## tetragonal silver gallium sulfide
HSE results
onset of strong absorption (10 per μm): 3.579 eV
reflectance at 589 nm: 19.48 %
refractive index at 589 nm: 2.580
extinction coefficient at 589 nm: 0.001
refractive index at 193 nm: 2.459
extinction coefficient at 193 nm: 1.461
observed: refractive index 2.32 (chalcopyrite)

## Te2O3F2 in P-1, +1.2% uniaxial strain parallel to [100]
r2SCAN+D3(BJ) results
onset of strong absorption (10 per μm): 4.173 eV
reflectance at 589 nm: 13.24 %
refractive index at 589 nm: 2.144
extinction coefficient at 589 nm: 0.000
refractive index at 193 nm: 2.096
extinction coefficient at 193 nm: 0.993